Calculated properties

M'-type yttrium tantalate, (010) surface plane, 10.8 Å film by PBE (remark: doubtful: it includes the strain energy of another functional's geometry) -> surface energy 0.6 J/m²
orthorhombic Al3AsP2 [Imm2], (010) surface plane, 11.8 Å film by MACE-MPA-0 (machine-learned potential) -> surface energy 0.9 J/m²
alpha-quartz germanium dioxide [P3_121], (0001) surface plane, 5.6 Å film by LDA -> surface energy 2.0 J/m²
orthorhombic AgCuPdSn [Pmn2_1], (100) surface plane, 4.5 Å film by PBE (remark: doubtful: it includes the strain energy of another functional's geometry) -> surface energy 0.7 J/m²
demicheleite-(I) (bismuth sulfoiodide) [Pnma], (010) surface plane, 8.3 Å film by PBEsol -> surface energy 0.3 J/m²
sellaite (magnesium fluoride), (001) surface plane, 6.2 Å film by PET-MAD-S 1.6 (machine-learned potential) -> surface energy 1.1 J/m²
MgZnO2 [P3m1], (11-20) surface, 8.2 Å film by MACE-MPA-0+D3(BJ) (machine-learned potential) -> surface energy 1.5 J/m²
orthorhombic C3NbTa2 [Immm], (010) surface plane, 4.5 Å film by LDA (remark: doubtful: it includes the strain energy of another functional's geometry) -> surface energy 2.2 J/m²
hexagonal GaSe (gallium selenide) [P6_3/mmc], (11-20) surface plane, 7.7 Å film by rSCAN (remark: doubtful: it includes the strain energy of another functional's geometry) -> surface energy 0.1 J/m²
cubic Cs2SiF6 (cesium hexafluorosilicate) [Fm-3m], (110) surface plane, 12.5 Å film by PET-MAD-S 1.6 (machine-learned potential) -> surface energy 0.2 J/m²
orthorhombic PtGe2 (platinum digermanide) [Pnnm], (010) surface plane, 15.5 Å film by SevenNet-0 (machine-learned potential) -> surface energy 0.8 J/m²
theta-alumina, (100) surface plane, 17.2 Å film by MACE-MPA-0 (machine-learned potential) -> surface energy 0.6 J/m² [lab value: Al2O3 (phase not stated): mean surface energy 0.9 J/m²]
CdO [Fm-3m], (110) surface, 15.2 Å film by LDA (VWN) (remark: doubtful: it includes the strain energy of another functional's geometry) -> surface energy 1.5 J/m² [lab value: CdO (Fm-3m): mean surface energy 0.5 J/m² (rough surface enthalpy from heat of dissolution of powder, heat of solution calorimetry)]
Cu2Sb-type manganese aluminum germanide [P4/nmm], (100) surface plane, 3.8 Å film by LDA (remark: doubtful: it includes the strain energy of another functional's geometry) -> surface energy 1.9 J/m²
α-germanium telluride, (11-20) surface plane, 12.5 Å film by PBEsol -> surface energy 0.3 J/m²
β-gallium oxide [C2/m], (100) surface plane, 6.0 Å film by MACE-MPA-0+D3(BJ) (machine-learned potential) -> surface energy 0.7 J/m²
fluorite-type lanthanum dihydride [Fm-3m], (110) surface plane, 5.9 Å film by r²SCAN (remark: doubtful: it includes the strain energy of another functional's geometry) -> surface energy 0.9 J/m²
hexagonal AlB2 (aluminum diboride) [P6/mmm], (11-20) surface plane, 9.0 Å film by PET-OMat-S (machine-learned potential) -> surface energy 2.0 J/m²
tetragonal TaAs (tantalum arsenide) [I4_1md], (100) surface plane, 5.2 Å film by PBEsol (remark: doubtful: it includes the strain energy of another functional's geometry) -> surface energy 2.6 J/m²
CuPt-ordered AsIn2P, (11-20) surface plane, 8.5 Å film by PBE+D3(BJ) (remark: doubtful: it includes the strain energy of another functional's geometry) -> surface energy 0.7 J/m²
trigonal LaLuO3 (lanthanum lutetium oxide) [P3m1], (11-20) surface plane, 5.6 Å film by PBE -> surface energy 1.1 J/m²
rhombohedral Ge2PbSn [R3m], (11-20) surface plane, 4.5 Å film by PBE -> surface energy 0.5 J/m²
orthorhombic CSi3 [Fmm2], (100) surface plane, 6.8 Å film by PBE -> surface energy 1.2 J/m²
LaNiSi [I41md], (110) surface, 7.3 Å film by PET-OMat-S (machine-learned potential) -> surface energy 1.1 J/m²
chalcopyrite magnesium silicon phosphide, (110) surface plane, 16.2 Å film by PBEsol -> surface energy 0.9 J/m²
AuCuSb2 [P-3m1], (10-10) surface, 7.4 Å film by r²SCAN (remark: doubtful: it includes the strain energy of another functional's geometry) -> surface energy 0.3 J/m²
phenacite-type germanium nitride, (0001) surface plane, 4.7 Å film by PET-OMAD-S+D3(BJ) (machine-learned potential) -> surface energy 2.4 J/m²
FeB-type hafnium monosilicide [Pnma], (010) surface plane, 7.6 Å film by LDA (remark: doubtful: it includes the strain energy of another functional's geometry) -> surface energy 2.2 J/m²
Li2TiF6 [P42/mnm], (001) surface, 17.8 Å film by PET-MAD-S 1.6+D3(BJ) (machine-learned potential) -> surface energy 0.5 J/m²
orthorhombic CoMoSi [Pnma], (001) surface plane, 10.4 Å film by PBE -> surface energy 2.9 J/m²
orthorhombic BiF2N2V [Cmmm], (010) surface plane, 15.1 Å film by MACE-MPA-0 (machine-learned potential) -> surface energy 0.1 J/m²
tetragonal AlTa [P4/mmm], (110) surface plane, 7.9 Å film by PBEsol -> surface energy 2.3 J/m²